With rev-vdW-DF2, we obtain for TaBr₅ on an otherwise clean Cu(111) surface (adsorbed as the whole molecule, 1.14 per square nanometre) a shortest bond from adsorbate Ta to surface Cu of 2.56 Å.